Simulation summary

Crystal	Case	Method	Remark	Result
uncharged 180° domain wall in an NbOI2-type monolayer of NbOI2	started between two pairs of chains, two walls per 2 cells	r2SCAN+rVV10	not checked against measurements; the wall may be at a saddle, and functionals differ widely	wall energy (negative if stripes are preferred) 0.03 meV/Å; peak polar displacement between the walls as a share of the uniform layer's 0.98
6-layer stack of BN in Ab Bc Ca Ab Bc Ca stacking	stacking sequence read from the bottom up, capital letters denote anions	DFT (LDA)	not checked against measurements	spacing between the facing atomic planes of layers 1 and 2 (from the bottom) 3.228 Å; spacing between the facing atomic planes of layers 2 and 3 (from the bottom) 3.233 Å; spacing between the facing atomic planes of layers 3 and 4 (from the bottom) 3.233 Å; spacing between the facing atomic planes of layers 4 and 5 (from the bottom) 3.233 Å; spacing between the facing atomic planes of layers 5 and 6 (from the bottom) 3.228 Å